MoCl5 adsorbed on bare Pt(111), coverage 0.94 per nm², intact / r2SCAN+rVV10 / d_min(Mo_ads-Pt_surf): 2.50 Å / d_min(Cl_ads-Pt_surf): 2.38 Å / maximum change in Mo–Cl bond length upon adsorption: 0.313 Å